amorphous Ga-Zn oxide (Ga:Zn = 1:2), Zn atom (bonded to 4 O and 1 H; to 4 O without the defect; 1.82 Å from the defect) at an O vacancy holding one H (charge -1; as H on metal; the missing O was bonded to 4 Zn; nearest metals Zn at 1.8 Å, Zn at 1.8 Å, Zn at 2.0 Å, Zn at 2.2 Å and Ga at 3.1 Å) by r²SCAN (remark: such values missed their lab check; a learned potential made the glass; it may ionize in a larger cell; metals trap two of the electrons, and in HSE06 such forms are almost never as stable as charge +1) -> ⁶⁷Zn NMR quadrupolar coupling parameter C_Q -13.1 MHz, quadrupolar asymmetry parameter η_Q 0.83
polar orthorhombic (Pca21) HfO2 with Ce on 12.5% of the cation sites, (111) film at +2% biaxial strain, one quasi-random Hf28Ce4O64 cell, uniform polarization reversal with the polar and spacer layers swapping roles by PBEsol (remark: not checked against measurements) -> relative energy of the reversed state (initial state = 0, dopants not redistributed) 5.7 meV per formula unit, P_sp (half the switching charge along c) 44.1 μC/cm2